r2SCAN meta-GGA run on tetragonal Al3Fe2Ni in P4/mmm, same cell size and shape as Fe2IrAl3 finished: computed band gap = 0.00 eV
r2SCAN meta-GGA run on Pb3Nb2TiO9 in P-3m1 finished: density of states within about 0.4 eV of the Fermi level = 0.307 states/eV per atom
MACE-MPA-0 (machine-learned potential) run on orthorhombic Ag3O4P in Pnma finished: energy of formation = -1.20 eV per atom [expt.: Ag3O4P (P-43n): formation enthalpy -1005 kJ/mol (298 K)]
MACE-MPA-0 (machine-learned potential) run on triclinic CHf4N2 in P1 finished: energy relative to the C2/m order = -21.80 meV/atom
r2SCAN meta-GGA run on tetragonal CoGa4Pd3Sr2 in P-4m2 (remark: doubtful: it relaxed to a cell whose proportions differ from the given one's by over 8%) finished: energy of formation = -0.62 eV per atom
AM05 run on NbNi2Al in P4/mmm finished: density of states within about 0.2 eV of the Fermi level = 0.680 states/eV per atom
r²SCANh run on triclinic Ga3InLa4O12 in P-1 finished: computed smallest direct gap = 5.003 eV
rVV10 run on monoclinic Hf2TaTe6 in C2/m finished: lowest optical phonon at the zone centre (negative if imaginary) = 45.32 cm⁻¹
SevenNet-l3i5 (machine-learned potential) run on orthorhombic CoNi3Si4 in Pmc21, (001) biaxial strain, ε∥ = -4.5%, ε⊥ = 0 finished: energy relative to the unstrained cell = 66.71 meV/atom, mean in-plane stress, positive in tension = -22.87 GPa
PET-OMAD-S+D3(BJ) (machine-learned potential) run on triclinic C8H6I4 in P-1, pressure: 4.5 GPa finished: lowest optical phonon at the zone centre (negative if imaginary) = 45.69 cm⁻¹
GW (G0W0@HSE06) run on rhombohedral NaS2Sc in R-3m, ε = +3% along [11-20], all other strain components zero finished: computed smallest direct gap = 4.639 eV
HSE06 hybrid DFT run on monoclinic BaLaSrTe4Zn in P2/m finished: computed band gap = 0.00 eV